Simulation summary

Formula & Symmetry & System & Functional & Result \\
\hline
tetragonal TaMo$_{4}$ & I4/mmm, tetragonal & neutral Mo$_\text{Ta}$, 25-atom supercell & DFT-r2SCAN & average displacement of first-nearest-neighbor atoms away from the defect site -0.020 angstrom; largest displacement of a host atom 0.020 angstrom \\
pyrite-type GeN$_{2}$ & - & Cl$_\text{Ge}$, site fraction 1/8 & DFT-r2SCAN & energy of substitution 8.14 eV \\